Simulation summary

r²SCAN predicts that orthorhombic Fe8 Mn1 Pd3 in Pmmm has a magnetic moment of 2.3 μB per atom.

HSE gives YCoSb2 in P4/nmm (remark: doubtful: it includes the strain energy of another functional's geometry) a formation energy of -0.7 eV per atom.

r²SCAN predicts that PuSbTe in P4/nmm has a density of states within about 0.2 eV of the Fermi level of 0.486 states/eV per atom, a spin polarisation near the Fermi level of 55.57 % and a largest spin moment on one atom of 4.864 μB.

r²SCAN gives Tl_Cd in monoclinic Cd1 Mg2 Se2 Te1 in Cm (1 in 6) a lattice constant a of 7.548 Å, a lattice constant b of 13.23 Å, a lattice constant c of 7.091 Å, a mean distance from the doped site to its 4 nearest neighbours of 2.962 Å and a change in volume per atom of 1.175 %.

r²SCAN gives Cd substituting for Sn in Pd9Sn2Bi in P4/mmm (25% Cd) (remark: doubtful: the average over energy may be far from the value at the Fermi level itself, and can even change the other way) a density of states within about 0.4 eV of the Fermi level of 0.394 states/eV per atom.

MS0 gives Pb_Mg (site 2 of 6) in orthorhombic Cu1 Mg4 Y1 in Cmmm (1 in 32) a density of states within about 0.4 eV of the Fermi level of 0.501 states/eV per atom.

GAM predicts that Ta_Ce in a sheet of Ce1 H2 O6 P2 (1 in 4) has a work function of 5.8 eV.

WC gives monoclinic Co1 Rh4 in C2/m a density of states within about 0.4 eV of the Fermi level of 1.337 states/eV per atom, a spin polarisation near the Fermi level of -6.39 % and a largest spin moment on one atom of 1.686 μB.

r²SCAN gives S_P (next to 3 Fe and 6 Ti) in hexagonal Fe1 P1 Ti1 in P-62m (1 in 9) a lattice constant a of 5.914 Å, a lattice constant c of 3.564 Å, a mean distance from the doped site to its 9 nearest neighbours of 2.432 Å and a change in volume per atom of -0.311 %.

r²SCAN predicts that tetragonal Ca4 Ge3 Si1 Sr4 in I4mm (remark: doubtful: the differences between the cells may be largely numerical noise or rounding) has a shear modulus (Hill average) of 20.12 GPa and a Young's modulus (Hill average) of 50.36 GPa.

r²SCAN gives cubic Rh1 Ru1 Sn1 Zn1 in F-43m a lattice constant a of 6.196 Å, a density of 10.84 g/cm³, a mean distance to the nearest neighbour of 2.683 Å and a shortest distance between two atoms of 2.683 Å.

MEAM (force field) predicts that the (11-20) surface of Fe3Co2Ni in P3m1 (7.3 Å film) (remark: not the ground state) has a surface energy of 2.2 J/m².

HSE gives La_Y (15-fold site) in orthorhombic Ag1 Y5 Zn2 in Fmmm (1 in 20) a substitution energy of 0.2 eV.

GGA-PBEsol predicts that ScRu2Ga2 in P4/mbm has a formation energy of -0.5 eV per atom.

MS-PBEl gives the (100) surface of Rb2AgAuH6 in I4/mmm (5.8 Å film) (remark: doubtful: it includes the strain energy of another functional's geometry) a surface energy of 0.1 J/m².

PBEsol+D3 predicts that a (110)-oriented surface of tetragonal Cs1 F1 I1 in I4/mmm (12.3 Å film) has a surface energy of 0.2 J/m².